Simulation summary

crystal  space group  case  functional  surface energy [J/m²]
MoPd2  Cmcm  (100) surface, 16.4 Å film  MACE-MPA-0 (machine-learned potential)  1.9